Simulation summary

Sn2ZrS4Te2 (P-3m1), pressure: 4 GPa by rev-vdW-DF2 -> volume 23.3 Å³/atom
CsAlS2 (R-3m) by LAK -> volume 23.6 Å³/atom
Fe2Sn (P-3m1) by PET-OMat-S (machine-learned potential) (remark: without LO-TO splitting) -> highest zone-center phonon 239 cm-1
SmB5C (P4mm), (001)-plane biaxial strain: +0.5% by SevenNet-l3i5 (machine-learned potential) -> volume 9.8 Å³/atom
ReNiSn (P-43m), pressure: 5 GPa by r2SCAN meta-GGA (remark: doubtful) -> reflectance at 589 nm 55.43 %, refractive index at 589 nm 4.117, extinction coefficient at 589 nm 3.281, refractive index at 193 nm 1.424, extinction coefficient at 193 nm 2.590
UFe4C4 (I4/m) by SevenNet-l3i5 (machine-learned potential) -> volume 10.0 Å³/atom
NaLaNiCuAs2 (P-6m2), -1.6% biaxial strain in the (0001) plane by DFT-LDA -> density of states within about 0.4 eV of the Fermi level 0.512 states/eV per atom
Hf2CN (C2/m) by GGA-PBEsol -> formation energy -1.57 eV/atom